Simulation summary

We ran r2SCAN ΔSCF on r2SCAN+rVV10 geometries on a C atom (in C6H14NSi; bonded to 3 H and C; one of 4 alike) of reacted SiH3(NiPr2) (split into C6H14NSi (on O and Ru) and 3 × H (on Ru)) on Ru(0001)-p(2×2)-O (θ = 1/4, hcp sites) (adsorbate coverage of 0.99 per nm²) (remark: not checked against measurements; other products may be lower; the hole is probably overscreened in this small cell) and found that its vacuum-referenced C 1s binding-energy shift (work function of the adsorbate-free surface added) vs. gas-phase SiH3(NiPr2) (C bonded to 3 H and C) is -0.63 eV.